compound; symmetry; case; theory; E_f [eV]
ordered AlP0.2Sb0.2As0.6; P1, no. 1; neutral vacancy on the As sublattice (site 1 of 3), 30-atom cell, from the pure elements; PBEsol; 3.7